Computed values

1. gamma-calcium orthosilicate: an estimate of Ce³⁺'s light (r2SCAN+U ΔSCF and a learned potential's force constants, scaled to measurement) estimated energy of Ce³⁺'s 5d-4f emission 2.18 eV
2. In$_3$La$_5$O (#140): r2SCAN density 6.31 g/cm³, energy above competing phases 12 meV/atom, cohesive energy 4.47 eV/atom, states at Fermi level 0.50 per eV per atom
3. Au$_2$B$_4$NbTi$_2$ (#166), no spin: r2SCAN density 9.77 g/cm³, cohesive energy 5.99 eV/atom, states at Fermi level 0.386 per eV per atom
4. SrCa3O4 (Pm-3m): r2SCAN bulk modulus 109 GPa
5. ordered VSiSb$_{0.25}$As$_{0.75}$ (#99), (001) surface plane: r2SCAN surface energy 0.91 J/m2
6. Cs$_2$Ge$_3$Ir$_2$Pt (#63), (010) surface plane: r2SCAN surface energy 0.13 J/m2
7. Mg3Ni2 (P-3m1): r2SCAN density 3.78 g/cm³, energy above competing phases 141 meV/atom, cohesive energy 2.88 eV/atom, states at Fermi level 0.53 per eV per atom
8. MgMo$_3$S$_4$ (#1): r2SCAN volume 18.1 Å³/atom
9. Rh7CuGe8 (Pm), (011) surface: RPBE adsorption energy of H by RPBE -0.21 eV
10. Ta$_3$U (#225), (110) surface plane: r2SCAN+rVV10 work function 4.17 eV
11. D03 TaW$_3$, (111) surface plane: r2SCAN surface energy 3.81 J/m2
12. As$_5$Lu$_3$O$_{12}$ (#146): HSE06 calculated least direct gap 4.99 eV, calculated band gap with spin-orbit coupling 4.97 eV, density 6.33 g/cm³, energy above competing phases 30 meV/atom
13. Cr3Nb9S16 (P-3m1): r2SCAN shear modulus 63 GPa, Young's modulus 155 GPa
14. ordered ZnBe$_4$Se$_{3.5}$S$_{1.5}$ (#3): r2SCAN+rVV10 volume 17.1 Å³/atom
15. Na2CrO3 (Cc): r2SCAN volume 12.8 Å³/atom
16. vaterite LuBO3 (C2/c): HSE06 net magnetic moment 0.00 μB/atom